Calculated properties

Task: estimate the DFT-LDA result for Mo2S3Se (space group P-3m1) (+3% biaxial strain in the (0001) plane).
Answer: strain-induced change in total energy 26.54 meV/atom and ⟨σ∥⟩ (tension positive) 7.569 GPa

Q: What does SCAN give for cubic Rb3Bi (+0.75% uniaxial strain along [111])?
A: The strain-induced change in total energy is 0.193 meV/atom and the uniaxial stress (tension positive) is 0.191 GPa.

Task: estimate the PBE+D3(BJ) result for beta-gallium(II) sulfide (space group P63/mmc) (-1% biaxial strain in the (0001) plane).
Answer: strain-induced change in total energy 2.090 meV/atom and ⟨σ∥⟩ (tension positive) -1.397 GPa

Q: What does PET-MAD-S 1.6 (machine-learned potential) give for aluminum niobate (AlNbO4) (space group Imm2) (+1% biaxial strain in the (001) plane)?
A: The strain-induced change in total energy is 1.174 meV/atom and the ⟨σ∥⟩ (tension positive) is 1.098 GPa.

Q: What does PET-OMAD-S (machine-learned potential) give for a freestanding sheet of SnPtS2Se2 (+0.8% biaxial strain in its plane)?
A: The strain-induced change in total energy is 1.320 meV/atom and the avg. in-plane σ2D (tension > 0) is 0.675 N/m.

Q: What does GGA-PBEsol give for PdAu7 (space group Cmmm) (-2% uniaxial strain along [100]) (remark: doubtful)?
A: The strain-induced change in total energy is 1.567 meV/atom.

Task: estimate the GGA-PBEsol result for Al7Te10 (space group R32) (+1% biaxial strain in the (10-10) plane).
Answer: strain-induced change in total energy 0.855 meV/atom, ⟨σ∥⟩ (tension positive) 0.461 GPa and directionally averaged hole effective mass (harmonic mean) 3.170 m_e

Task: estimate the PBEsol+D3(BJ) result for K4SnS4 (space group P-43m) (+1.5% biaxial strain in the (001) plane).
Answer: strain-induced change in total energy 1.636 meV/atom and ⟨σ∥⟩ (tension positive) 0.722 GPa

Task: estimate the DFT-LDA result for wurtzite gallium nitride (space group P63mc) (+2.4% biaxial strain in the (10-10) plane).
Answer: strain-induced change in total energy 16.05 meV/atom and ⟨σ∥⟩ (tension positive) 9.185 GPa

Task: estimate the GGA-PBE result for Al2AsSb (space group P-4m2) (+1% biaxial strain in the (001) plane).
Answer: strain-induced change in total energy 1.452 meV/atom and ⟨σ∥⟩ (tension positive) 0.879 GPa

Q: What does GGA-PBEsol give for rhombohedral antimony (space group R-3m) (+2% biaxial strain in the (0001) plane)?
A: The strain-induced change in total energy is 7.419 meV/atom and the ⟨σ∥⟩ (tension positive) is 1.949 GPa.

Q: What does PET-OMat-S (machine-learned potential) give for C40 HfSn2 (+1.2% biaxial strain in the (0001) plane)?
A: The strain-induced change in total energy is 2.914 meV/atom and the ⟨σ∥⟩ (tension positive) is 1.642 GPa.

Q: What does GGA-PBEsol give for Cs2AgYCl6 (space group Fm-3m) (-2% biaxial strain in the (001) plane)?
A: The strain-induced change in total energy is 4.164 meV/atom and the ⟨σ∥⟩ (tension positive) is -1.156 GPa.

Task: estimate the PW91 result for In2Ga3As5 (space group R3m) (+1% biaxial strain in the (0001) plane).
Answer: strain-induced change in total energy 1.908 meV/atom and ⟨σ∥⟩ (tension positive) 1.119 GPa

Task: estimate the GGA-PBE result for elpasolite CLYC (-2.4% uniaxial strain along [001], other dimensions held).
Answer: strain-induced change in total energy 1.830 meV/atom and uniaxial stress (tension positive) -0.764 GPa

Task: estimate the GGA-PBEsol result for 6H-zinc sulfide (+0.8% biaxial strain in the (0001) plane).
Answer: strain-induced change in total energy 1.042 meV/atom and ⟨σ∥⟩ (tension positive) 1.222 GPa

Q: What does SCAN give for Ba2ZrTiO6 (space group Fm-3m) (+1.5% biaxial strain in the (001) plane, other dimensions held)?
A: The strain-induced change in total energy is 7.396 meV/atom and the ⟨σ∥⟩ (tension positive) is 5.827 GPa.

Task: estimate the PET-OMat-S+D3(BJ) (machine-learned potential) result for WMo2S4Se2 (space group Cm) (+1.5% uniaxial strain along [010], other dimensions held).
Answer: strain-induced change in total energy 2.520 meV/atom and uniaxial stress (tension positive) 2.880 GPa

Task: estimate the GGA-PBEsol result for SrIn2Ag (space group P4/mmm) (+3% uniaxial strain along [100]) (remark: doubtful).
Answer: strain-induced change in total energy 3.658 meV/atom

Task: estimate the PBE+D4 result for C (space group Fd-3m) (-0.75% biaxial strain in the (111) plane).
Answer: strain-induced change in total energy 2.544 meV/atom and ⟨σ∥⟩ (tension positive) -9.786 GPa

Task: estimate the GFN1-xTB (tight binding) result for zinc-blende gallium arsenide (-0.8% biaxial strain in the (001) plane).
Answer: strain-induced change in total energy 0.801 meV/atom and ⟨σ∥⟩ (tension positive) -0.683 GPa

Q: What does MACE-MPA-0+D3(BJ) (machine-learned potential) give for SrHgPBr (space group Pmm2) (-2% uniaxial strain along [010])?
A: The strain-induced change in total energy is 3.104 meV/atom and the uniaxial stress (tension positive) is -1.571 GPa.

Q: What does r²SCAN give for beryllium (Be) (space group P63/mmc) (+1.6% biaxial strain in the (0001) plane) (remark: doubtful)?
A: The strain-induced change in total energy is 4.288 meV/atom.

Task: estimate the AM05 result for strontium hydride fluoride (SrHF) (space group F-43m) (+0.75% biaxial strain in the (001) plane).
Answer: strain-induced change in total energy 0.535 meV/atom and ⟨σ∥⟩ (tension positive) 0.761 GPa

Task: estimate the GGA-PBE result for cubic barium titanate (space group Pm-3m) (+1.5% biaxial strain in the (110) plane).
Answer: strain-induced change in total energy 6.166 meV/atom and ⟨σ∥⟩ (tension positive) 4.947 GPa

Q: What does GGA-PBE give for Ga3AlP2As2 (space group Amm2) (-2.4% uniaxial strain along [010])?
A: The strain-induced change in total energy is 5.099 meV/atom and the uniaxial stress (tension positive) is -2.965 GPa.

Task: estimate the GGA-PBEsol result for Zn2SSe (space group P-4m2) (+1.5% biaxial strain in the (001) plane).
Answer: strain-induced change in total energy 2.014 meV/atom and ⟨σ∥⟩ (tension positive) 1.174 GPa

Q: What does optB88-vdW give for ZnPbO2 (space group P4mm) (-2% uniaxial strain along [100])?
A: The strain-induced change in total energy is -0.364 meV/atom and the uniaxial stress (tension positive) is 0.285 GPa.

Q: What does GGA-PBEsol give for InGaAl2AsSb3 (space group Pm) (-1% uniaxial strain along [010])?
A: The strain-induced change in total energy is 0.705 meV/atom and the uniaxial stress (tension positive) is -0.757 GPa.

Task: estimate the PBE+D3(BJ) result for demicheleite-(Cl) (bismuth sulfochloride) (+1.5% biaxial strain in the (001) plane).
Answer: strain-induced change in total energy 1.176 meV/atom and ⟨σ∥⟩ (tension positive) 0.515 GPa

Task: estimate the PET-OMAD-S (machine-learned potential) result for CdZnSSe (space group P3m1) (-3% biaxial strain in the (0001) plane, other dimensions held).
Answer: strain-induced change in total energy 17.88 meV/atom and ⟨σ∥⟩ (tension positive) -4.341 GPa

Task: estimate the PET-OMAD-S (machine-learned potential) result for SnSi4C5 (space group Imm2) (-4.5% biaxial strain in the (001) plane).
Answer: strain-induced change in total energy 56.76 meV/atom and ⟨σ∥⟩ (tension positive) -19.15 GPa